* H₂O₂* → OOH* + H* on Mo(110) already carrying 2.9 × 10¹⁴ (CH₃)₃CN/cm², simulation cell of 1.75 nm² in the surface plane: rev-vdW-DF2 (remark: this method missed its lab check on clean surfaces' barriers; only an estimate, as no saddle converged; a reactant or product has no intact minimum; the clean surface's cell may differ in width; the clean surface's value is doubtful) transition-state energy relative to that on the clean surface, both referenced to the gas phase -0.21 eV